Simulation summary

r2SCAN meta-GGA gives a (11-20)-oriented film of Mo2C (≈10 Å thick, Mo → Cr substitution at the outermost Mo sites) a DOS near EF (about ±0.2 eV) of 0.632 states/eV per atom, a spin polarization ratio near the Fermi energy of 12.23 % and a largest atomic spin magnetic moment of 2.845 Bohr magnetons.

r2SCAN meta-GGA predicts that the (110) surface of MnP-type IrSi (film thickness 8.4 Å) has a DOS near EF (about ±0.2 eV) of 0.438 states/eV per atom.

DFT (PBEsol) gives a neutral N interstitial in Ca2Pt3Zn [R-3m] (24-atom cell, from the pure elements) a defect formation enthalpy ΔHf of 1.73 eV.

HSE06 hybrid DFT gives the (100) surface of Ag2AlBO4 [I-4] (film thickness 9.6 Å) an electron affinity χ of 3.52 eV.

r2SCAN meta-GGA gives ordered PtSe0.5STe0.5 [P1] a DOS near EF (about ±0.4 eV) of 0.219 states/eV per atom.

DFT (PBEsol) gives Hf4FePt [P4/mcc] a formation energy of -0.49 eV atom⁻¹.

PBEsol+DMFT predicts that PdAgO2 [P2/m] has a largest paramagnetic-state d-shell local moment at long times of 0.045 Bohr magnetons and a largest instantaneous d-electron local moment of 1.127 Bohr magnetons.

rev-vdW-DF2 gives CrPt7 [Fm-3m] a DOS near EF (about ±0.4 eV) of 1.329 states/eV per atom, a spin polarization ratio near the Fermi energy of 24.22 % and a largest atomic spin magnetic moment of 3.047 Bohr magnetons.